## SrCaBi6 (P4/mmm), Cd substituting for Bi (next to 8 Bi and 4 Sr), 1 in 24
AM05 results
remark: doubtful: it includes the strain energy of another functional's geometry
substitutional energy: 0.3 eV

## tetragonal NbZnGa(100) slab (P4/nmm, #129), 9.2 Å thick
rMS-RPBEl results
remark: doubtful: it includes the strain energy of another functional's geometry
surface formation energy: 2.0 J m-2

## hexagonal V4AuC2S(11-20) slab (P-6m2, #187), 4.5 Å thick
PBEsol+DMFT results
maximum long-time d-shell magnetic moment in the paramagnetic phase: 0.253 μ_B
largest instantaneous d-shell magnetic moment: 1.823 μ_B
quasi-particle mass in units of the bare band mass: 1.258

## tetragonal Rh3PtAl4(110) slab (P4/mmm, #123), 4.1 Å thick
r2SCAN+SOC results
remark: doubtful: it includes the strain energy of another functional's geometry
surface formation energy: 2.0 J m-2

## trigonal Ba3AgSb2O9 (P-3m1, #164), neutral H interstitial defect, 45-atom simulation cell
r2SCAN+D4 results
remark: doubtful: a missing or small moment may come from starting with too little spin, or none
density of states within about 0.4 eV of the Fermi energy: 0.190 states/eV per atom

## Mg2Hf2Pt3 (R-3m), Ta substituting for Hf, 1 in 8
MS-B86bl results
density of states within about 0.4 eV of the Fermi energy: 0.479 states/eV per atom

## monoclinic Zr5AlPb2 (C2/c, #15)
v2-sregTM results
density of states within about 0.4 eV of the Fermi energy: 0.951 states/eV per atom

## ScSeS (C2/m), neutral Sc vacancy, 36-atom cell, from the pure elements
PET-OMat-S+D3(BJ) (machine-learned potential) results
E_f: 6.1 eV

## trigonal ZrCuAl (P31m, #157), neutral missing Zr atom, 27-atom simulation cell
GGA-PBEsol results
density of states within about 0.4 eV of the Fermi energy: 0.599 states/eV per atom

## triclinic SrBiVO5 (P-1, #2), neutral missing vanadium atom, 32-atom simulation cell
SCAN results
remark: doubtful
computed largest energy gap near the Fermi level: 1.579 eV

## tetragonal ZrAuCu(100) slab (I4mm, #107), 8.5 Å thick
mBEEF results
electron work function: 3.9 eV

## orthorhombic ordered Ca2Pt4Al2.5Ga0.5Si (Cmm2, #35), long dopant–dopant distance
r2SCAN meta-GGA results
minimum distance between the two gallium atoms: 5.882 Å